First-principles data

r²SCAN predicts that ZnCd4SSeTe3 in Cm has a mean distance from the Cd site to its 4 nearest neighbours of 2.757 Å.
r²SCAN gives Cd2Sn2AsBiSb2 in C2 a mean distance from the Cd site to its 4 nearest neighbours of 2.808 Å.
r²SCAN gives Cd6Se4TeS in Cm a mean distance from the Cd site to its 4 nearest neighbours of 2.670 Å.
GGA-PBEsol gives Cd3BiI3 in Pm a mean distance from the Cd site to its 4 nearest neighbours of 2.878 Å.
r²SCAN gives CdZn2STeSe in C2 a mean distance from the Cd site to its 4 nearest neighbours of 2.635 Å.
r²SCAN gives Be2Cd2Se3S in Cm a mean distance from the Cd site to its 4 nearest neighbours of 2.603 Å.
r²SCAN gives ordered Cd0.25Zn0.75Se in Pm a mean distance from the Cd site to its 4 nearest neighbours of 2.619 Å.